Computed values

When a (010)-oriented Ag4CuCd7In4Se15At surface in P1 is calculated with r2SCAN, the surface energy σ is 0.34 J/m2.